Computed values

DFT (PBEsol) run on ZrMoRu (I4mm) (remark: without LO-TO splitting) finished: top optical phonon = 240 cm-1